{"formula": "clean a-Al2O3 slab", "case": "surface Al atom (bonded to 4 O, and to O of the adsorbate; 2.4 Å below the adsorbate-free surface's top heavy atom) beside intact adsorbed H2O, areal coverage of 0.90 per square nanometer", "xc": "HSE06 ΔSCF on r²SCAN+rVV10 geometries", "remark": "one small patch, and a learned potential made the glass; at best metastable, as a reacted form is lower", "aluminum 2p3/2 core-electron binding energy shift (ΔCEBE) from the same level in the substrate [eV]": 0.38}
{"formula": "α-quartz SiO2(0001) with 9.7 geminal silanols per nm²", "case": "Al atom (bonded to 3 Cl, and to O of the surface) of intact adsorbed AlCl3, coverage 0.70 per nm²", "xc": "PBEsol ΔSCF on r²SCAN+rVV10 geometries", "remark": "not checked against measurements", "ΔEB(Al 2p3/2) relative to Al bound to 3 Cl in AlCl3(g) [eV]": -1.84}
{"formula": "bare RuAl(110)", "case": "surface Al atom (bonded to 6 Ru and 3 Al, and to C and Ru of the adsorbate; level with the adsorbate-free surface's top heavy atom) beside intact adsorbed tricarbonyl(1,3-cyclohexadiene)ruthenium, coverage 1.00 per nm²", "xc": "PBEsol ΔSCF on r²SCAN+rVV10 geometries", "remark": "its lab check passed, but had no case like this", "aluminum 2p3/2 core-electron binding energy shift (ΔCEBE) from the same level in the substrate [eV]": 0.44}
{"formula": "bare AlN (10-10) substrate", "case": "surface Al atom (bonded to 3 N, and to Cl of the adsorbate; level with the adsorbate-free surface's top heavy atom; Al-N 1.84 to 1.91 Å, Al-adsorbate Cl 2.29 Å; one of 2 alike) beside intact adsorbed HfCl4, areal coverage of 1.08 per square nanometer", "xc": "HSE06 ΔSCF on r²SCAN+rVV10 geometries", "remark": "its lab check passed, but had no case like this", "aluminum 2p3/2 core-electron binding energy shift (ΔCEBE) from the same level in the substrate [eV]": 1.29}
{"formula": "bare NiAl (110) substrate", "case": "surface Al atom (bonded to 6 Ni and 2 Al, and to Cl of the adsorbate; 0.2 Å above the adsorbate-free surface's top heavy atom; one of 2 alike) beside intact adsorbed GaCl3, areal coverage of 1.08 per square nanometer", "xc": "r²SCAN ΔSCF on r²SCAN+rVV10 geometries", "remark": "its lab check passed, but had no case like this; at best metastable, as a reacted form is lower", "aluminum 2p3/2 core-electron binding energy shift (ΔCEBE) from the same level in the substrate [eV]": 0.51, "Al 2p3/2 core-level shift excluding final-state screening, relative to the same line of the substrate [eV]": 0.62, "relaxation contribution to the Al 2p3/2 chemical shift with respect to the substrate peak [eV]": -0.11}
{"formula": "clean (0001) surface of ruthenium", "case": "Al atom (in CH3Al; bonded to C, and to 3 Ru of the surface) of reacted AlMe2Cl (split into CH3Al (on Ru), CH3 (on Ru) and Cl (on Ru)), areal coverage of 0.99 per square nanometer", "xc": "RPBE ΔSCF on r²SCAN+rVV10 geometries", "remark": "not checked against measurements; other products may be lower", "Al 2p3/2 binding energy shift relative to Al bonded to 2 C and Cl in gas-phase AlMe2Cl, with the work function of the adsorbate-free surface added [eV]": -3.23}